A surface O atom (bonded to 3 Zn, and to Hf of the adsorbate; 0.2 Å below the adsorbate-free surface's top heavy atom; one of 2 alike) beside intact adsorbed HfCl4 on bare wurtzite ZnO(10-10) (coverage 0.75 per nm²) was studied in r2SCAN on r2SCAN+rVV10 geometries, where its Bader charge of O (ground state) equals -1.26 e and its Bader charge of O (with the core hole, counting its charge) equals -0.80 e.
A defect pair of Y incorporated on the Hf sublattice and Sr incorporated on the Hf sublattice in HZO [Pc] (polar orthorhombic phase, alternating Hf/Zr (001) layers, charge state -1) was studied in r²SCAN, where its Bader charge of O (one atom 1.5 Å from the defect's centre) equals -0.74 e, its Bader charge of O (one atom 1.9 Å from the defect's centre) equals -1.35 e, its Bader charge of O (one atom 2.2 Å from the defect's centre) equals -1.35 e, its Bader charge of O (one atom 2.7 Å from the defect's centre) equals -0.78 e, its Bader charge of O (one atom 2.8 Å from the defect's centre) equals -1.33 e and its Bader charge of O (one atom 2.9 Å from the defect's centre) equals -1.33 e.
Within r²SCAN, a vacancy of Hf next to interstitial H in HfSiO4 [I41/amd] (charge -1, atom: O with 1 O at 1.49 Å, 1 Si at 1.71 Å and 1 Hf at 2.36 Å, 2.3 Å from the defect) is found to have a Bader charge of O (ground state) of -0.85 e and a change in the Bader charge of O (from the perfect crystal) of 0.63 e.
A defect pair of Ti incorporated on the In sublattice and Si incorporated on the In sublattice in bixbyite indium oxide (+2 charge state, on the indium site with 6 oxygen neighbors between 2.13 and 2.23 Å) was studied in r²SCAN, where its Bader charge of O (one atom 2.9 Å from the defect's centre) equals -1.28 e, its Bader charge of In (one atom 2.9 Å from the defect's centre) equals 1.94 e, its Bader charge of In (one atom 3.1 Å from the defect's centre) equals 1.94 e, its Bader charge of O (one atom 3.2 Å from the defect's centre) equals -1.49 e, its Bader charge of O (one atom 3.5 Å from the defect's centre) equals -1.24 e and its Bader charge of In (one atom 4.1 Å from the defect's centre) equals 1.92 e.
Within r2SCAN on r2SCAN+rVV10 geometries, a surface O atom (bonded to 2 Hf, and to W of the adsorbate; 0.2 Å above the adsorbate-free surface's top heavy atom) beside the adsorbed product of the step WF6 → WF5* + F* on clean monoclinic HfO₂(1̄11) surface (0.76 nm⁻² coverage) (remark: the product may have lower forms) is found to have a Bader charge of O (ground state) of -1.14 e and a Bader charge of O (with the core hole, counting its charge) of -0.73 e.
Within r2SCAN on r2SCAN+rVV10 geometries, a surface O atom (bonded to Ga, and to Si of the adsorbate; 0.9 Å below the adsorbate-free surface's top heavy atom) beside the adsorbed product of the step O-Si(OEt)3* + H2O → O-Si(OH)(OEt)2* + EtOH (earlier: Si(OEt)4 binds at O-H and loses OEt as EtOH) on amorphous InGaZnO4 with 6.9 OH per nm² (coverage 0.86 per nm²) (remark: one small patch, and a learned potential made the glass; the surface is metastable, as it has a lower form; the product may have lower forms) is found to have a Bader charge of O (ground state) of -1.49 e and a Bader charge of O (with the core hole, counting its charge) of -0.85 e.
Within r2SCAN on r2SCAN+rVV10 geometries, a surface O atom (bonded to 3 Al, and to Co of the adsorbate; 0.1 Å below the adsorbate-free surface's top heavy atom) beside the adsorbed product of the step CCTBA → CO* + C11H10Co2O5* (CCTBA dissociates at its Co-C bond) on clean α-Al₂O₃(0001) slab (0.73 nm⁻² coverage) (remark: the product may have lower forms) is found to have a Bader charge of O (ground state) of -1.58 e and a Bader charge of O (with the core hole, counting its charge) of -0.93 e.
An O atom (in C2H7O3Si; bonded to H and O; accepting an H bond from O, donating an H bond to O) of the adsorbed product of the step O-SiHMe2* + O3 → O-SiMe2(OOOH)* (earlier: SiH2Me2 binds at O-H and loses H as H2) on α-cristobalite SiO2(101) with 4.9 single silanols per nm² (coverage 0.61 per nm²) was studied in r2SCAN on r2SCAN+rVV10 geometries (remark: the product may have lower forms; less sure, as electrons probably drifted into a level that the hole pulls down), where its Bader charge of O (with the core hole, counting its charge) equals -0.40 e and its adsorbate's gain of Bader electrons with the core hole (which overstates the charge transfer) equals 0.11.
Within r2SCAN on r2SCAN+rVV10 geometries, a surface O atom (bonded to 2 Zr, and to C of the adsorbate; level with the adsorbate-free surface's top heavy atom) beside intact adsorbed dicobalt hexacarbonyl tert-butylacetylene on bare monoclinic ZrO2(-111) (coverage 0.75 per nm²) (remark: at best metastable, as a reacted form is lower; less sure, as electrons probably drifted into a level that the hole pulls down) is found to have a Bader charge of O (with the core hole, counting its charge) of -0.79 e.
An O atom (bonded to H and O; donating an H bond to O) of intact adsorbed H2O2 on bare anatase-phase TiO₂ (101) substrate (0.86 nm⁻² coverage) was studied in r2SCAN on r2SCAN+rVV10 geometries (remark: less sure, as electrons probably drifted into a level that the hole pulls down), where its Bader charge of O (with the core hole, counting its charge) equals -0.34 e and its adsorbate's gain of Bader electrons with the core hole (which overstates the charge transfer) equals 0.29.
A defect pair of an O vacancy and Y incorporated on the Ge sublattice in α-quartz germanium dioxide [P3₁21] (charge +1, atom: O with 3 Ge at 1.89 to 1.93 Å, 1.9 Å from the defect) was studied in r²SCAN, where its Bader charge of O (ground state) equals -1.28 e and its change in the Bader charge of O (from the perfect crystal) equals -0.02 e.
Within r²SCAN, a defect pair of H at an interstitial site and Y incorporated on the Zr sublattice in zirconium silicate [I4₁/amd] (charge 0, atom: O with 1 Si at 1.61 Å, 1 Y at 2.20 Å and 1 Zr at 2.20 Å, 2.2 Å from the defect) is found to have a Bader charge of O (ground state) of -1.50 e and a change in the Bader charge of O (from the perfect crystal) of -0.02 e.
Within r2SCAN on r2SCAN+rVV10 geometries, an O atom (in C8H20N2OTa; bonded to H and Ta; accepting an H bond from O) of the adsorbed product of the step O-Ta(NtBu)(NEt2)2* + H2O → O-Ta(NtBu)(NEt2)(OH)* + HNEt2 (earlier: Ta(NtBu)(NEt2)3 binds at O-H and loses NEt2 as HNEt2) on hydroxylated h-La₂O₃(0001) with 10.0 OH nm⁻² (0.83 nm⁻² coverage) (remark: one of several forms of this termination; the surface is metastable, as it has a lower form; the product may have lower forms) is found to have a Bader charge of O (ground state) of -1.29 e.
A defect pair of an O vacancy and Al incorporated on the Y sublattice in cubic yttrium oxide [Ia3̄] (+2 charge state, on the yttrium site with 6 oxygen neighbors between 2.25 and 2.33 Å) was studied in r²SCAN, where its Bader charge of O (one atom 1.7 Å from the defect's centre) equals -1.58 e, its Bader charge of O (one atom 1.8 Å from the defect's centre) equals -1.59 e, its Bader charge of O (one atom 2.6 Å from the defect's centre) equals -1.55 e, its Bader charge of Y (one atom 3.0 Å from the defect's centre) equals 2.17 e, its Bader charge of O (one atom 3.0 Å from the defect's centre, the lower in value of 2 sorts there) equals -1.56 e and its Bader charge of O (one atom 3.0 Å from the defect's centre, the higher in value of 2 sorts there) equals -1.43 e.
A defect pair of H at an interstitial site and an O vacancy in wurtzite beryllium oxide [P6₃mc] (charge +1, atom: O with 4 Be at 1.58 to 1.68 Å, 2.7 Å from the defect) was studied in r²SCAN (remark: the H fills the vacancy), where its Bader charge of O (ground state) equals -1.73 e and its change in the Bader charge of O (from the perfect crystal) equals -0.01 e.
Al on Ti's site next to Nb on Ti's site in tetragonal SrTiO3 [I4/mcm] (charge 0, atom: O with 1 Al at 1.92 Å, 1 Nb at 1.96 Å and 4 Sr at 2.74 to 2.82 Å, 1.9 Å from the defect) was studied in r²SCAN, where its Bader charge of O (ground state) equals -1.41 e and its change in the Bader charge of O (from the perfect crystal) equals -0.10 e.
A defect pair of Si incorporated on the Ga sublattice and In incorporated on the Ga sublattice in β-gallium oxide (charge +1, on the Ga site with 6 O at 1.94 to 2.07 Å and the Ga site with 4 O at 1.84 to 1.87 Å, atom: O with 1 Si at 1.64 Å, 1 Ga at 1.88 Å and 1 In at 2.16 Å, 1.6 Å from the defect) was studied in r²SCAN, where its Bader charge of O (ground state) equals -1.48 e and its change in the Bader charge of O (from the perfect crystal) equals -0.18 e.
Within r²SCAN, IrO2 [P42/mnm] (rutile-type structure) is found to have a Bader charge of O (on the site beside 3 Ir) of -0.92 e and a Bader charge of Ir (on the site beside 6 O) of 1.83 e.
K incorporated on the Sn sublattice in tetragonal tin monoxide (q = -1) was studied in r²SCAN, where its Bader charge of O (mean over 4 atoms 2.6 Å from the defect's centre) equals -1.31 e, its Bader charge of Sn (mean over 4 atoms 3.6 Å from the defect's centre) equals 1.30 e, its Bader charge of Sn (mean over 4 atoms 3.7 Å from the defect's centre) equals 1.32 e and its Bader charge of Sn (mean over 3 atoms 3.8 Å from the defect's centre) equals 1.31 e.
Mg on Al's site next to a vacancy of Al in rhombohedral LaAlO3 [R-3c] (charge -2, atom: O with 1 O at 1.49 Å and 3 La at 2.32 to 3.21 Å, 1.6 Å from the defect) was studied in r²SCAN, where its Bader charge of O (ground state) equals -0.71 e and its change in the Bader charge of O (from the perfect crystal) equals 0.84 e.
Within r2SCAN on r2SCAN+rVV10 geometries, a surface O atom (bonded to H and Ta, and to Ti of the adsorbate; donating an H bond to O; 1.1 Å below the adsorbate-free surface's top heavy atom) beside the adsorbed product of the step O-H* + Ti(OiPr)4 → O-Ti(OiPr)3* + iPrOH on a-Ta₂O₅ (4.7 OH/nm²) (0.79 nm⁻² coverage) (remark: one small patch, and a learned potential made the glass; the surface is metastable, as it has a lower form; the product may have lower forms) is found to have a Bader charge of O (ground state) of -1.32 e and a Bader charge of O (with the core hole, counting its charge) of -0.85 e.